First-principles data

Cu8Au2Si, film, in (100) orientation,, ~13 Å thick, indexed on the ordered crystal's axes by DFT-PBEsol → lattice constant a 3.727 Å, b-axis lattice constant 5.827 Å, mean nearest-neighbour (NN) spacing 2.474 Å, geometric thickness (center to center of the outermost atoms) 11.82 Å
In7Te10 in R32, nickel substituting for indium (site 1 of 3), 1 of 14 replaced by DFT-PBEsol (remark: doubtful) → substitution energy 1.46 eV